DFT results

## reduced-density amorphous InGaZnO₄ (ρ = 5.53 g cm⁻³), In atom (bonded to 5 O at 2.11 to 2.17 Å), undefected host, quenched structure no. 4
r2SCAN with semicore states results
remark: such values missed their lab check, which had only other elements; a learned potential made the glass
¹¹⁵In nuclear quadrupole coupling constant (C_Q): 204 MHz

## amorphous InGaZnO_x (In/Ga/Zn molar ratio 3/1/1), In atom (bonded to 5 O; 2.68 Å from the defect) at an O vacancy holding two H (charge +2; as one H on metal and a hydroxyl; the missing O was bonded to 2 In and 2 Zn; nearest metals In at 2.0 Å, Zn at 2.2 Å, In at 2.4 Å, Zn at 2.7 Å and Zn at 3.1 Å)
HSE06 on r2SCAN geometries results
remark: such values missed their lab check, which had only other elements; a learned potential made the glass
¹¹⁵In nuclear quadrupole coupling constant (C_Q): 253 MHz

## amorphous InGaZnO_x (In/Ga/Zn molar ratio 2/1/1), In atom (with a share of the trapped electrons; neighbours O at 2.10, 2.27 and 2.53 Å; nearest metal Zn at 2.60 Å; 3.08 Å from the defect) at interstitial H (charge -1; as a hydroxyl; nearest metals In at 2.6 Å, In at 2.6 Å, Ga at 2.6 Å, In at 3.0 Å and In at 3.1 Å)
LAK on r2SCAN geometries results
remark: such values missed their lab check, which had only other elements; a learned potential made the glass; it may ionize in a larger cell; metals trap two of the electrons, and in HSE06 such forms are almost never as stable as charge +1; includes a lasting rearrangement of the glass
¹¹⁵In nuclear quadrupole coupling constant (C_Q): -386 MHz
asymmetry parameter of the nuclear quadrupole interaction: 0.31

## glassy In₂O₃, In atom (bonded to 5 O; 3.42 Å from the defect) at an O vacancy (charge +2; the missing O was bonded to 3 In; nearest metals In at 2.2 Å, In at 2.6 Å, In at 2.7 Å, In at 3.4 Å and In at 3.7 Å)
DFT (r2SCAN) results
remark: such values missed their lab check, which had only other elements; a learned potential made the glass; includes a lasting rearrangement of the glass
¹¹⁵In nuclear quadrupole coupling constant (C_Q): -301 MHz
asymmetry parameter of the nuclear quadrupole interaction: 0.50